DFT results

crystal; space group; system; theory; remark; result
SrAuP; P-6m2; -; r²SCAN; -; "density of states N(E) averaged over approximately EF ± 0.2 eV 0.236 states/eV per atom; average band velocity magnitude at EF 3.951 10⁵ m/s; VRH shear modulus G 39.44 GPa; VRH Young's modulus 99.98 GPa; c11 153.1 GPa; c12 63.33 GPa"
Ru2Al3; I4/mmm; (110) plane strained biaxially by -1.5%; HSE; without LO-TO splitting; highest phonon wavenumber at q = 0 (without LO–TO splitting) 439 cm-1
Li2TlSbO4; I-42m; -; HISS+SOC; -; min. optical phonon freq. at Γ (imag. as negative) 70.04 cm-1
CdTiSO6; P312; -; r²SCAN+rVV10; -; formation energy per atom -1.84 eV per atom
Ru2AuAl3; Cmmm; -; r²SCAN; -; formation energy per atom -0.71 eV per atom
Pt5InAs; P4/mmm; -; r²SCAN; -; density of states N(E) averaged over approximately EF ± 0.2 eV 0.160 states/eV per atom
Ti2NbMoN2; Imm2; at the lattice parameters of Ti2VMoN2; HSE; -; calculated E_gap 0.00 eV
Ta2Ga; P63/mmc; -; HSE; without LO-TO splitting; highest phonon wavenumber at q = 0 (without LO–TO splitting) 238 cm-1
Cu2Al; Cmcm; -; AM05; -; mean atomic volume 12.3 Å^3/atom
Ba2TeSe2S; P1; -; MACE-MPA-0 (machine-learned potential); -; K0 26 GPa
Cu4ZnSn; F-43m; -; HSE; -; calculated E_gap 0.00 eV
HfTi2B6; P6/mmm; at the lattice parameters of HfZr2B6; HSE; -; calculated E_gap 0.00 eV